Computed values

At the PBEsol ΔSCF on r2SCAN+rVV10 geometries level, a surface In atom (bonded to 5 O, and to F of the adsorbate; 0.9 Å below the adsorbate-free surface's top heavy atom; one of 2 alike) beside reacted SiF4 (split into F3Si (on O) and F (on In)) on pristine bixbyite-type In2O3(111) (surface coverage 0.56 nm⁻²) (remark: its lab check passed, but had no case like this; other products may be lower) shows a core-level In 3d5/2 binding-energy shift (relative to the substrate's own line) of 0.28 eV. At the r2SCAN ΔSCF on r2SCAN+rVV10 geometries level, a surface In atom (bonded to 3 As, and to Cl of the adsorbate; 0.3 Å below the adsorbate-free surface's top heavy atom) beside the adsorbed product of the step TiCl4 → TiCl3* + Cl* on bare InAs(110) (coverage 0.64 per nm²) (remark: its lab check passed, but had no case like this; the product may have lower forms) shows a core-level In 3d5/2 binding-energy shift (relative to the substrate's own line) of 0.10 eV, an initial-state part of the In 3d5/2 shift (relative to the substrate's own line) of -0.17 eV and a final-state (screening) part of the In 3d5/2 shift (relative to the substrate's own line) of 0.27 eV.